interstitial H in amorphous In-Sn-O with an In/Sn atomic ratio of 9/1, EF at the CBM, referenced to ½H₂
functional: HSE06 (relaxed in HSE06)
remark: a learned potential made the glass; not checked against measurements
σ(E_f) over sites, q = +1: 0.17 eV
std. dev. of ΔEf among defect sites (charge state -1, only hydride sites kept at -1): 0.29 eV